Computed values

compound; space group; theory; volume [Å³/atom]
RbTlIn2I4; P2/m; PBEsol; 42.1